DFT results

r2SCAN meta-GGA gives monoclinic Ta2O5 (C2/m, no. 12) a rms displacement at 298 K (Ta, a) of 0.059 Å, a rms displacement at 298 K (Ta, b) of 0.060 Å, a rms displacement at 298 K (Ta, c) of 0.052 Å, a rms displacement at 298 K (O, a) of 0.087 Å, a rms displacement at 298 K (O, b) of 0.101 Å and a rms displacement at 298 K (O, c) of 0.081 Å. r2SCAN meta-GGA predicts that monoclinic ZnAgAsS3 (Cc, no. 9) has a rms displacement at 298 K (Ag, a) of 0.145 Å, a rms displacement at 298 K (Ag, b) of 0.175 Å, a rms displacement at 298 K (Ag, c) of 0.190 Å, a rms displacement at 298 K (Zn, a) of 0.113 Å, a rms displacement at 298 K (Zn, b) of 0.116 Å and a rms displacement at 298 K (Zn, c) of 0.118 Å.